First-principles data

Q: What does DFT (PBEsol) give for the (112̄0) MgBi surface (space group P6̄m2) (3.6 Å thin film)?
A: The DOS near E_F (about ±0.2 eV) is 0.414 states/eV per atom.

Q: What does DFT (PBE) give for the (110) HfTi₃N₄ surface (space group P4/mmm) (10.9 Å thin film)?
A: The DOS near E_F (about ±0.2 eV) is 0.401 states/eV per atom.

Q: What does r2SCAN+rVV10 give for SiC (space group Pmma)?
A: The DOS near E_F (about ±0.2 eV) is 0.126 states/eV per atom.

Q: What does DFT (PBE) give for the (100) CaBe₂Ge₂ surface (space group P4/nmm) (8.1 Å thin film) (remark: doubtful: the k-mesh, or the interpolation on it, may be too coarse)?
A: The DOS near E_F (about ±0.2 eV) is 0.291 states/eV per atom.

Task: estimate the optB88-vdW result for the (100) CaPd₂Ge₂ surface (space group I4/mmm) (6.5 Å thin film).
Answer: DOS near E_F (about ±0.2 eV) 0.578 states/eV per atom

Task: estimate the r2SCAN+rVV10 result for the (111) Co surface (space group Fd3̄m) (5.6 Å thin film).
Answer: DOS near E_F (about ±0.2 eV) 1.004 states/eV per atom, spin polarization ratio near the Fermi energy -73.69 % and largest on-site spin moment 2.082 μB

Task: estimate the DFT-LDA result for the (100) CoNiGeSi surface (space group P2₁) (9.2 Å thin film).
Answer: DOS near E_F (about ±0.2 eV) 0.629 states/eV per atom

Task: estimate the PBE+U result for the (101) CuO surface (space group P4₂/mmc) (10.3 Å thin film).
Answer: DOS near E_F (about ±0.2 eV) 0.508 states/eV per atom

Q: What does revPBE give for the (110) surface of Mn3Si (space group Fm-3m) (6.0 Å film) (remark: doubtful)?
A: The DOS near E_F (about ±0.2 eV) is 1.140 states/eV per atom, the spin polarization ratio near the Fermi energy is 18.79 % and the largest on-site spin moment is 2.497 μB.

Q: What does AM05 give for the (110) MnCoPdNi surface (space group Pmm2) (6.5 Å thin film)?
A: The DOS near E_F (about ±0.2 eV) is 0.968 states/eV per atom, the spin polarization ratio near the Fermi energy is -59.08 % and the largest on-site spin moment is 3.764 μB.

Task: estimate the DFT (PBEsol) result for a film with its surfaces parallel to the (110) planes of NaBi (film thickness ~12 Å, {100}-oriented with respect to the parent cubic axes) (remark: doubtful).
Answer: DOS near E_F (about ±0.2 eV) 0.613 states/eV per atom

Task: estimate the WC result for the (101) C16 Zr₂Fe surface (10.4 Å thin film).
Answer: DOS near E_F (about ±0.2 eV) 1.243 states/eV per atom

Q: What does r2SCAN+D3(BJ) give for the (101̄0) anti-CdI2-type Ag₂F surface (12.7 Å thin film)?
A: The DOS near E_F (about ±0.2 eV) is 0.101 states/eV per atom.

Task: estimate the rSCAN result for the (001) Zn surface (space group Fm3̄m) (9.6 Å thin film) (remark: doubtful: the k-mesh, or the interpolation on it, may be too coarse).
Answer: DOS near E_F (about ±0.2 eV) 0.357 states/eV per atom

Q: What does r2SCAN+rVV10 give for a two-dimensional (2D) nanosheet of TaWMoS₆ (space group Cm) (2-layer)?
A: The DOS near E_F (about ±0.2 eV) is 0.289 states/eV per atom.

Q: What does r2SCAN meta-GGA give for the (112̄0) anti-CdCl2-type Y₂C surface (7.2 Å thin film)?
A: The DOS near E_F (about ±0.2 eV) is 0.738 states/eV per atom.